First-principles data

B at the Σ3 (111)[1-10] symmetric tilt grain boundary in bcc W, substituting on the most compressed W site, one solute atom per 0.70 nm²; r2SCAN (remark: this method missed its lab check); segregation energy from an interstitial site in bulk W (negative if bound) -2.09 eV
boron segregated at the W(001)∥TiN(001) coincidence interface, one solute atom per 0.80 nm², matched at 8:9 surface cells, rotated by 45°, TiN strained by -0.2% and -0.2%; PBEsol (remark: not checked against measurements; an idealized interface, with no sites tried inside the TiN); segregation energy from an interstitial site in bulk W (negative if bound) (most stable site) -4.18 eV